Si(100)-(2×1), with one H on each dimer atom, etch step (*Si)2(*SiH)Si• + CF4(g) → (*Si)2(*SiH)SiF + CF3(g) (the dangling bond taking F from CF4), 1.18 nm² cell by r2SCAN+rVV10 → change in the cell's outward dipole (at the transition state, from the surface before the step) 0.15 e Å, Hirshfeld charge of the reacting Si atom (at the transition state) 0.08 e, Hirshfeld charge of the reacting C atom (at the transition state) 0.33 e, Hirshfeld charge of the reacting F atom (at the transition state) -0.17 e, change in the cell's outward dipole (after the step, with any gaseous product gone, from the surface before the step) -0.12 e Å
H-capped (2×2) GaP(001), reaction GaCl3(g) + H* → GaCl2* + HCl(g) (exchange with a surface group; the molecule's Cl atom bonds to the surface group's H atom, and the rest of the molecule stays on the surface) at a surface P atom, all dimers bearing one H, surface cell of 1.18 nm² by r2SCAN+rVV10 → change in the cell's outward dipole (after the step, with any gaseous product gone, from the surface before the step) -0.25 e Å